At the r2SCAN level, MoSi in P4/nmm shows a mean energy of a set of vacancies of 2.89 eV.
According to r2SCAN+U+rVV10, CrGeSbO6 in P42nm, No. 102 has a magnetic moment of 0.00 μB per atom.
According to r2SCAN+U, the (100) facet of ZnVO(PO4) in C2/c, No. 15 has an adsorption energy of H on an anion of 0.50 eV.
At the HSE06 level, Cs2ZrO3 in Cmcm shows a calculated least direct gap of 5.42 eV, a calculated band gap with spin-orbit coupling of 5.40 eV, a density of 5.13 g/cm³ and an energy above competing phases of -57 meV/atom. As measured, it has a density of 5.2 g/cm³ (orthorhombic, theoretical (X-ray) density).